Calculated properties

GdCoSi3 (space group I4mm) by r²SCAN => ε_2^inter(3 eV) 16, ε_2^inter(5 eV) 12
MnPd7Sb2 (space group No. 139) by r²SCAN => ε_2^inter(3 eV) 11, ε_2^inter(5 eV) 5.4
Sc4CuIn3 (space group P4/mmm) by r²SCAN => ε_2^inter(3 eV) 13, ε_2^inter(5 eV) 11
Ge2PtRhSr (space group No. 119) by r²SCAN => ε_2^inter(0.5 eV) 54, ε_2^inter(0.75 eV) 30, ε_2^inter(1 eV) 24, ε_2^inter(1.25 eV) 17, ε_2^inter(1.5 eV) 13, ε_2^inter(2 eV) 13
InNb2Ta2 (space group No. 12) by r²SCAN => ε_2^inter(3 eV) 18, ε_2^inter(5 eV) 14
BCaFe (space group No. 129) by r2SCAN+rVV10 => ε_2^inter(0.5 eV) 36, ε_2^inter(0.75 eV) 21, ε_2^inter(1 eV) 23, ε_2^inter(1.25 eV) 17, ε_2^inter(1.5 eV) 11, ε_2^inter(2 eV) 7.7
Bi5S7 (space group No. 12) by r2SCAN+rVV10 => ε_2^inter(0.5 eV) 21, ε_2^inter(0.75 eV) 14, ε_2^inter(1 eV) 8.5, ε_2^inter(1.25 eV) 3.4, ε_2^inter(1.5 eV) 1.9, ε_2^inter(2 eV) 5.2
AlCa2Cu2 (space group No. 15) by r²SCAN => ε_2^inter(3 eV) 4.0, ε_2^inter(5 eV) 4.9
AuGa2Li2Mg2Pd (space group No. 115) by r²SCAN => ε_2^inter(0.5 eV) 57, ε_2^inter(0.75 eV) 20, ε_2^inter(1 eV) 9.7, ε_2^inter(1.25 eV) 5.7, ε_2^inter(1.5 eV) 3.4, ε_2^inter(2 eV) 1.7
MnNbTa4 (space group No. 123) by r²SCAN => ε_2^inter(3 eV) 19, ε_2^inter(5 eV) 15
Ga3Al (space group Cmmm) by r²SCAN => ε_2^inter(3 eV) 3.7, ε_2^inter(5 eV) 0.75
AuRh3Zr2 (space group No. 164) by r²SCAN => ε_2^inter(0.5 eV) 65, ε_2^inter(0.75 eV) 39, ε_2^inter(1 eV) 32, ε_2^inter(1.25 eV) 28, ε_2^inter(1.5 eV) 20, ε_2^inter(2 eV) 26
AuSb3Zr2 (space group No. 115) by r²SCAN => ε_2^inter(3 eV) 18, ε_2^inter(5 eV) 10
Mg6PtIn3 (space group Pnnm) by r²SCAN => ε_2^inter(0.5 eV) 145, ε_2^inter(0.75 eV) 87, ε_2^inter(1 eV) 69, ε_2^inter(1.25 eV) 48, ε_2^inter(1.5 eV) 33, ε_2^inter(2 eV) 17
ScAgGa6 (space group Cmmm) by r²SCAN => ε_2^inter(0.5 eV) 106, ε_2^inter(0.75 eV) 92, ε_2^inter(1 eV) 74, ε_2^inter(1.25 eV) 59, ε_2^inter(1.5 eV) 50, ε_2^inter(2 eV) 32
AlGaZn (space group No. 107) by r²SCAN => ε_2^inter(3 eV) 7.2, ε_2^inter(5 eV) 1.1
Y4Ru2Pt (space group R-3m) by r²SCAN => ε_2^inter(0.5 eV) 48, ε_2^inter(0.75 eV) 54, ε_2^inter(1 eV) 44, ε_2^inter(1.25 eV) 36, ε_2^inter(1.5 eV) 32, ε_2^inter(2 eV) 17
Fe3Ir (space group No. 123) by r²SCAN => ε_2^inter(3 eV) 18, ε_2^inter(5 eV) 7.3
Mg6Zn7 (space group No. 166) by r²SCAN => ε_2^inter(0.5 eV) 147, ε_2^inter(0.75 eV) 96, ε_2^inter(1 eV) 80, ε_2^inter(1.25 eV) 64, ε_2^inter(1.5 eV) 49, ε_2^inter(2 eV) 24
Al4ScSr (space group No. 216) by r²SCAN => ε_2^inter(3 eV) 16, ε_2^inter(5 eV) 5.9
InPdTe (space group No. 216) by r²SCAN => ε_2^inter(3 eV) 14, ε_2^inter(5 eV) 8.5
Cu5Ga2Zn (space group No. 123) by r²SCAN => ε_2^inter(3 eV) 14, ε_2^inter(5 eV) 6.9
AsNdS (space group No. 62) by r²SCAN => ε_2^inter(0.5 eV) 14, ε_2^inter(0.75 eV) 13, ε_2^inter(1 eV) 15, ε_2^inter(1.25 eV) 13, ε_2^inter(1.5 eV) 12, ε_2^inter(2 eV) 13
V3Fe (space group Fm-3m) by r²SCAN => ε_2^inter(0.5 eV) 63, ε_2^inter(0.75 eV) 57, ε_2^inter(1 eV) 51, ε_2^inter(1.25 eV) 46, ε_2^inter(1.5 eV) 41, ε_2^inter(2 eV) 34